crystal, space group, functional, remark, total-energy difference E − E_C2/c [meV per atom]
Se, R-3, PET-OMAD-S+D3(BJ) (machine-learned potential), doubtful: it relaxed to a cell whose proportions differ from the given one's by over 8%, -79.85